{"formula": "Co5O8", "sg": "F-43m", "xc": "r²SCAN+rVV10", "net magnetization [μB per atom]": 0.38}
{"formula": "Zn3(SO4)S2", "sg": "P21", "xc": "GGA-PBE", "net magnetization [μB per atom]": 0.00}
{"formula": "LiNiO2", "sg": "P21/c", "xc": "HSE", "net magnetization [μB per atom]": 0.00}
{"formula": "CsCeCuS3", "sg": "Cmcm", "xc": "GGA-PBE", "net magnetization [μB per atom]": 0.00}
{"formula": "La3MnN3", "sg": "Cmcm", "xc": "r²SCAN", "net magnetization [μB per atom]": 0.00}
{"formula": "CoCl2", "sg": "P42/nmc", "xc": "r²SCAN", "net magnetization [μB per atom]": 0.00}
{"formula": "Ta4BeB7", "sg": "P-6m2", "xc": "r²SCAN", "net magnetization [μB per atom]": 0.00}
{"formula": "ErSbTe", "sg": "P4/nmm", "xc": "GGA-PBE", "remark": "4f moments left out", "net magnetization [μB per atom]": 0.00}
{"formula": "SrNb2O6", "sg": "P-3c1", "xc": "r²SCAN", "net magnetization [μB per atom]": 0.00}
{"formula": "YNbO4", "sg": "Cmcm", "xc": "r²SCAN+U", "net magnetization [μB per atom]": 0.00}
{"formula": "KNa2Bi", "sg": "Fm-3m", "xc": "r²SCAN+rVV10", "net magnetization [μB per atom]": 0.00}
{"formula": "Lu4Hf3N4S6", "sg": "Pm", "xc": "GGA-PBEsol", "net magnetization [μB per atom]": 0.00}
{"formula": "PO2", "sg": "R3", "xc": "r²SCAN+D4", "net magnetization [μB per atom]": 0.00}
{"formula": "YAuGe", "sg": "P63mc", "xc": "r²SCAN", "net magnetization [μB per atom]": 0.00}
{"formula": "K4Pt3Sb2", "sg": "P-3m1", "xc": "r²SCAN+rVV10", "net magnetization [μB per atom]": 0.00}
{"formula": "pilsenite (Bi4Te3)", "sg": "R-3m", "xc": "r²SCAN+D4", "net magnetization [μB per atom]": 0.00}
{"formula": "Na3AsF6", "sg": "C2/m", "xc": "r²SCAN", "net magnetization [μB per atom]": 0.00}
{"formula": "BaBiF5", "sg": "C2/c", "xc": "GGA-PBE", "net magnetization [μB per atom]": 0.00}
{"formula": "Ba3Ca2Ti2O9", "sg": "R-3m", "xc": "r²SCAN", "net magnetization [μB per atom]": 0.00}
{"formula": "BeB2CN4", "sg": "I-4", "xc": "GGA-PBE", "net magnetization [μB per atom]": 0.00}
{"formula": "Mn2Ni3Si", "sg": "P63/mmc", "xc": "r²SCAN", "net magnetization [μB per atom]": 0.00}
{"formula": "Cs3TaS4", "sg": "I-43m", "xc": "r²SCAN", "net magnetization [μB per atom]": 0.00}
{"formula": "Na3Pb5", "sg": "I4122", "xc": "r²SCAN", "net magnetization [μB per atom]": 0.00}
{"formula": "AlPO4", "sg": "Cc", "xc": "GGA-PBE", "net magnetization [μB per atom]": 0.00}